Simulation summary

Calculations on orthorhombic V₉Ti₂Re (Cmmm) ((010) in-plane biaxial strain of +2%) with PET-OMat-S (machine-learned potential) yield a lowest optical phonon at the zone centre (negative if imaginary) of 122.7 cm⁻¹.
With HSE06, we obtain for hexagonal Sc₂CSe (P6₃/mmc) a lowest optical phonon at the zone centre (negative if imaginary) of 106.6 cm⁻¹.
With PBEsol, we obtain for tetragonal MoPd₃ (I4/mmm) a lowest optical phonon at the zone centre (negative if imaginary) of 145.2 cm⁻¹.
With PBEsol, we obtain for orthorhombic WAl₂ (Cmcm) (under an applied pressure of 1.5 GPa) a lowest optical phonon at the zone centre (negative if imaginary) of 125.8 cm⁻¹.
With PBEsol, we obtain for tetragonal MgRh₂PdB (P4/mmm) a lowest optical phonon at the zone centre (negative if imaginary) of 108.3 cm⁻¹, a resistivity from phonons at 300 K (in the basal plane) of 40.18 μΩ cm, a resistivity from phonons at 300 K (along c) of 40.39 μΩ cm, an electron-phonon coupling constant λ of 0.589 and an electrons' mean free path at 300 K of 3.661 nm.
Calculations on tetragonal CaZrCo₂ (P4/mmm) (lattice parameters set to CaZrIr₂ values) with HSE12 (remark: doubtful) yield a lowest optical phonon at the zone centre (negative if imaginary) of 132.2 cm⁻¹.
Calculations on MgZnPbSnTe4 (P2/m) with PBEsol yield a lowest optical phonon at the zone centre (negative if imaginary) of 23.83 cm⁻¹.
Calculations on trigonal CaLa₂Te₃ (P3̄m1) (strained +3.6% in shear between [0001] and [11̄00]) with r2SCAN yield a lowest optical phonon at the zone centre (negative if imaginary) of 68.24 cm⁻¹.
With r2SCAN, we obtain for orthorhombic CuIr₃ (Cmmm) (-2.4% uniaxial strain parallel to [100]) a lowest optical phonon at the zone centre (negative if imaginary) of 65.90 cm⁻¹.
Calculations on trigonal MgLaAg₂Hg₂ (P3̄m1) with HSE06 yield a lowest optical phonon at the zone centre (negative if imaginary) of 32.75 cm⁻¹.
Calculations on monoclinic MgWO₄ (C2/c) with rVV10 yield a lowest optical phonon at the zone centre (negative if imaginary) of 76.87 cm⁻¹.
Calculations on Mg2SeTe (R-3m) (+0.5% uniaxial strain along [1-100]) with r2SCAN yield a lowest optical phonon at the zone centre (negative if imaginary) of 76.07 cm⁻¹, a mean lattice thermal conductivity at 300 K of 2.417 W/(m K), a lattice thermal conductivity across the c axis at 300 K of 2.288 W/(m K), a lattice thermal conductivity along the c axis at 300 K of 2.675 W/(m K) and a mean lattice thermal conductivity at 300 K with a single isotope of each element of 2.444 W/(m K).
With PBEsol, we obtain for monoclinic Tl₂ZrCl₄IBr (Cm) ((001) in-plane biaxial strain of +1.5%) a lowest optical phonon at the zone centre (negative if imaginary) of 14.80 cm⁻¹, a mean electronic relative permittivity of 4.485 and a long-wavelength refractive index (mean over directions) of 2.118.
With LDA, we obtain for tetragonal ordered LiMg₀.₅Zn₀.₅Bi (P4̄m2) a lowest optical phonon at the zone centre (negative if imaginary) of 39.69 cm⁻¹.
With MACE-MPA-0 (machine-learned potential), we obtain for chalcostibite CuSbS2 (Pnma) (-2.4% uniaxial strain along [010]) a lowest optical phonon at the zone centre (negative if imaginary) of 31.47 cm⁻¹.
Calculations on rhombohedral In₄BNP₄ (R3m) (lattice parameters set to Ga₄BNP₄ values) with PBEsol yield a lowest optical phonon at the zone centre (negative if imaginary) of -59.26 cm⁻¹.
With HSE06, we obtain for hexagonal La₂Ni₃Ge (P6̄m2) ((0001) in-plane biaxial strain of -0.5%) a lowest optical phonon at the zone centre (negative if imaginary) of 72.67 cm⁻¹.
With PET-MAD-S 1.6 (machine-learned potential), we obtain for Cu3Ag (P-6m2) a lowest optical phonon at the zone centre (negative if imaginary) of 59.99 cm⁻¹.
With r2SCAN, we obtain for V4Co4SiGe3 (P-43m) (at 16 GPa) a lowest optical phonon at the zone centre (negative if imaginary) of 167.8 cm⁻¹.
Calculations on trigonal Zr₂CN₄ (P3̄m1) with PBEsol yield a lowest optical phonon at the zone centre (negative if imaginary) of 148.2 cm⁻¹, a mean electronic relative permittivity of 7.051, a mean lattice thermal conductivity at 300 K of 5.205 W/(m K), a lattice thermal conductivity across the c axis at 300 K of 5.679 W/(m K), a lattice thermal conductivity along the c axis at 300 K of 4.256 W/(m K) and a mean lattice thermal conductivity at 300 K with a single isotope of each element of 5.250 W/(m K).
With EAM (force field), we obtain for tetragonal TaNi (P4/nmm) a lowest optical phonon at the zone centre (negative if imaginary) of 109.5 cm⁻¹.
Calculations on epsilon-InSe (P-6m2) (+2.4% uniaxial strain along [0001]) with rVV10 (remark: doubtful: differences from other cells or methods may come from unequal k-meshes, smearings or other settings) yield a lowest optical phonon at the zone centre (negative if imaginary) of 15.44 cm⁻¹.
Calculations on orthorhombic InGa₃AsBi₃ (Amm2) (+1% (001) biaxial strain, out-of-plane dimension fixed) with r2SCAN yield a lowest optical phonon at the zone centre (negative if imaginary) of 32.08 cm⁻¹.
With LDA, we obtain for rhombohedral KN₃ (R3̄m) a lowest optical phonon at the zone centre (negative if imaginary) of 142.7 cm⁻¹.